DFT results

formula & symmetry & method & remark & result \\
\hline
ordered Hg0.4Cd0.6S0.8Se0.2 & I-4m2 & LDA & doubtful: it includes the strain energy of another functional's geometry & heat of formation -0.48 eV per atom \\
Cu3Pb & Pmmn & r²SCAN & - & density of states N(E) averaged over approximately EF ± 0.2 eV 0.276 states/eV per atom \\